DFT results

crystal & symmetry & case & theory & remark & result & experiment \\
\hline
orthorhombic Cs2SnCdBr3Cl3 & Pmmm & - & MACE-MPA-0 (machine-learned potential) & - & lowest optical phonon frequency at Γ (imaginary shown as negative) -67.18 1/cm & - \\
monoclinic ordered Ga0.25Al0.75As & Cm & +3% shear deformation between [001] and [010] & LDA & - & lowest optical phonon frequency at Γ (imaginary shown as negative) 62.02 1/cm & - \\
MgSnS2 & P4mm & - & LDA & doubtful & lowest optical phonon frequency at Γ (imaginary shown as negative) 72.89 1/cm & - \\
B2 NiAl & Pm-3m & +2% uniaxial strain along [111] & EAM (force field) & - & lowest optical phonon frequency at Γ (imaginary shown as negative) 299.4 1/cm & - \\
trigonal lanthanum scandium oxide (La5ScO9) & P3m1 & - & MACE-MPA-0+D3(BJ) (machine-learned potential) & - & lowest optical phonon frequency at Γ (imaginary shown as negative) -72.94 1/cm & - \\
GeSi3 & R3m & -3% biaxial strain in the (0001) plane & PET-OMat-S (machine-learned potential) & - & lowest optical phonon frequency at Γ (imaginary shown as negative) 90.13 1/cm & - \\
monoclinic titanium vanadium molybdenum silicide (TiVMoSi6) & P2 & - & PET-MAD-S 1.6 (machine-learned potential) & - & lowest optical phonon frequency at Γ (imaginary shown as negative) 184.8 1/cm & - \\
Rh & P63/mmc & - & r²SCAN & - & lowest optical phonon frequency at Γ (imaginary shown as negative) 90.63 1/cm & - \\
orthorhombic yttrium tantalum niobium oxide (Y2TaNbO8) & Pnc2 & - & MACE-MPA-0 (machine-learned potential) & - & lowest optical phonon frequency at Γ (imaginary shown as negative) 13.07 1/cm & - \\
tetragonal Be-Ru-Pt compound Be2RuPt & P4/mmm & - & PET-OMAD-S (machine-learned potential) & - & lowest optical phonon frequency at Γ (imaginary shown as negative) 110.8 1/cm & - \\
Se & P3121 & - & PBE+D3(BJ) & - & lowest optical phonon frequency at Γ (imaginary shown as negative) 125.9 1/cm & - \\
tetragonal ordered Zn0.5Hg0.5S & P-4m2 & - & PBE+D4 & - & lowest optical phonon frequency at Γ (imaginary shown as negative) 41.04 1/cm & - \\
orthorhombic niobium tungsten molybdenum sulfide (NbWMo2S8) & Pmm2 & - & GFN1-xTB (tight binding) & doubtful: it relaxed to a cell whose proportions differ from the given one's by over 8% & lowest optical phonon frequency at Γ (imaginary shown as negative) 19.54 1/cm & - \\
trigonal tantalum niobium vanadium nitride (TaNbVN3) & P3m1 & - & SevenNet-l3i5 (machine-learned potential) & - & lowest optical phonon frequency at Γ (imaginary shown as negative) 57.83 1/cm & - \\
trigonal magnesium zinc oxide (MgZn2O3) & P3m1 & under 8 GPa pressure & GGA-PBEsol & - & lowest optical phonon frequency at Γ (imaginary shown as negative) 73.09 1/cm & - \\
InAlN2 & Pmc21 & +2.4% biaxial strain in the (001) plane & PET-OMat-S (machine-learned potential) & - & lowest optical phonon frequency at Γ (imaginary shown as negative) 95.64 1/cm & - \\
ordered GaTe0.5Se0.5 & - & 2D sheet & PET-MAD-S 1.6 (machine-learned potential) & - & lowest optical phonon frequency at Γ (imaginary shown as negative) 49.92 1/cm & - \\
TiSnO4 & Pmma & - & GGA-PBE & - & lowest optical phonon frequency at Γ (imaginary shown as negative) -122.4 1/cm; mean clamped-ion dielectric constant 2.747; n_avg (long-wavelength limit, mean over directions) 1.657 & - \\
hcp Os & - & (0001)-plane biaxial strain: +1.5% & GGA-PBEsol & - & lowest optical phonon frequency at Γ (imaginary shown as negative) 167.2 1/cm & - \\
alpha-MgCl2 & - & (0001)-plane biaxial strain: +1.2% & MACE-MPA-0+D3(BJ) (machine-learned potential) & - & lowest optical phonon frequency at Γ (imaginary shown as negative) 152.9 1/cm & - \\
γ′-Ni3Ga & - & - & LDA & - & lowest optical phonon frequency at Γ (imaginary shown as negative) 185.1 1/cm & - \\
orthorhombic gold copper mercury iodide (AuCuHgI4) & P222 & - & GGA-PBEsol & - & lowest optical phonon frequency at Γ (imaginary shown as negative) 10.41 1/cm & - \\
wurtzite ZnO & P63mc & -2% uniaxial strain along [0001] & GGA-PBE & - & lowest optical phonon frequency at Γ (imaginary shown as negative) 90.08 1/cm & - \\
WMo3S8 & Pmm2 & - & PET-OMAD-S+D3(BJ) (machine-learned potential) & - & lowest optical phonon frequency at Γ (imaginary shown as negative) 37.99 1/cm & - \\
chalcopyrite CuGaSe2 & I-42d & (001)-plane biaxial strain: +1% & GGA-PBE & - & lowest optical phonon frequency at Γ (imaginary shown as negative) 62.27 1/cm & - \\
Na3PS4 & P-421c & at 3 GPa & LDA & - & lowest optical phonon frequency at Γ (imaginary shown as negative) 18.29 1/cm; mean clamped-ion dielectric constant 4.865 & - \\
monoclinic Cs-Y-Al compound CsYAl8 & C2/m & - & PET-OMAD-S (machine-learned potential) & - & lowest optical phonon frequency at Γ (imaginary shown as negative) 74.49 1/cm & - \\
half-Heusler TiNiSi & - & - & PET-OMat-S (machine-learned potential) & - & lowest optical phonon frequency at Γ (imaginary shown as negative) 292.7 1/cm & - \\
tetragonal thorium ruthenium germanide (ThRu2Ge2) & I4/mmm & - & GGA-PBEsol & - & lowest optical phonon frequency at Γ (imaginary shown as negative) 89.50 1/cm & - \\
HfSi2C3 & P63mc & - & GGA-PBE & - & lowest optical phonon frequency at Γ (imaginary shown as negative) -30.30 1/cm & - \\
rock-salt AgCl & Fm-3m & +2% biaxial strain in the (001) plane & PBE+D3(BJ) & - & lowest optical phonon frequency at Γ (imaginary shown as negative) 90.54 1/cm; mean clamped-ion dielectric constant 5.065; n_avg (long-wavelength limit, mean over directions) 2.251; extraordinary minus ordinary refractive index 0.069 & unstrained AgCl (Fm-3m): electronic permittivity 3.97 (low temperature); unstrained AgCl (chlorargyrite, Fm-3m): refractive index 2.071 (at 589 nm) \\
tetragonal niobium tungsten oxide (NbWO5) & I4mm & - & GGA-PBE & - & lowest optical phonon frequency at Γ (imaginary shown as negative) 38.72 1/cm & - \\